Computed values

Task: estimate the DFT-r2SCAN result for a substitutional beryllium impurity at the hafnium site (Be_Hf) in baddeleyite-type hafnium dioxide (charge -2, atom: Hf with 7 O at 2.02 to 2.28 Å and 1 Be at 2.61 Å, 2.6 Å from the defect).
Answer: net Bader charge on Hf in the ground state 2.62 e and defect-induced change in the Bader charge on hafnium -0.03 e